Calculations on La4Te7 [#111] with r²SCAN+rVV10 yield a ΔEf of -1.74 eV per atom.

Calculations on chalcopyrite SnBeP2 with r²SCAN+rVV10 yield a bulk modulus of 81 GPa.

Calculations on Cd2MgSe3 [#36] with r²SCAN+rVV10 yield a theoretical energy gap of 1.81 eV.

With r²SCAN, we obtain for lapieite (NiCuSbS3) (temperature: 600, carriers: electrons, doping: 19) an AMSET-calculated n-type mobility at 600 K along the axis with the second-highest mobility of 8 cm² V⁻¹ s⁻¹, a polar optical phonon (POP) fraction of intrinsic electron scattering at 600 K of 91 %, an inverse electron lifetime due to polar phonons in the impurity-free crystal at 600 K of 118.2 per ps, a μn from AMSET at 600 K and 10¹⁹ electrons/cm³ of 8 cm² V⁻¹ s⁻¹, an AMSET n-type conductivity at 600 K for n = 10¹⁹ cm⁻³ of 12 S/cm and an AMSET-calculated best-axis power factor (PF) at 600 K, maximized over electron concentration of 26.0 μW/(cm K²).